First-principles data

SevenNet-l3i5 (machine-learned potential) gives Ni2GaBi in Pmc21 a lowest q = 0 optical phonon frequency ν_opt (minus sign if imaginary) of 56.21 1/cm.